{"compound": "(10-11)-oriented hexagonal palladium monotelluride surface", "method": "r2SCAN+rVV10", "work function [eV]": 4.86}
{"compound": "BaTe3", "space_group": "P-421m", "method": "r2SCAN+rVV10", "bulk modulus [GPa]": 29}